Simulation summary

According to r2SCAN+rVV10, a freestanding ZrO2 membrane with (001) faces and 4 cation layers, derived from the tetragonal P42/nmc polymorph (indices referred to a 3.6 × 3.6 × 5.2 Å cell, in-plane lattice parameters optimized, as-cut areas used, clean surfaces) (remark: not checked against measurements; the film left that phase as it relaxed, and what it became depends on the search; the k-mesh can miss a band edge) has an ionisation potential averaged over the two faces of 8.40 eV, an electron affinity referenced to the mean vacuum level of the two surfaces of 3.87 eV and a calculated electronic band gap (counting any surface states) of 4.54 eV.

At the one-shot HSE06 on r2SCAN+rVV10 orbitals and geometries level, an isolated slab with 12 metal-atom layers built from bulk ferroelectric Pca21 HfO2 in the (011) orientation (polarization along the c axis, (1×2) surface cell, 1 O²⁻ added to the positive side and 1 removed from the negative side per 74 Å²) (remark: this method missed its lab check; the k-mesh can miss a band edge) shows a bulk-based ionization potential (IP) of the positive polar face of 7.20 eV and a bulk-referenced ionization potential of the negatively polarized surface of 7.22 eV.

At the one-shot HSE06 on r2SCAN+rVV10 orbitals and geometries level, a free-standing (111) slab of monoclinic (P21/c) Hf0.5Zr0.5O2 with 5 cation layers (alternating Hf/Zr planes, optimized in-plane lattice constants, areas from the as-cut cell, no adsorbates) (remark: not checked against measurements; the k-mesh can miss a band edge) shows an ionisation potential averaged over the two faces of 7.95 eV, an electron affinity referenced to the mean vacuum level of the two surfaces of 2.42 eV and a calculated electronic band gap (counting any surface states) of 5.52 eV.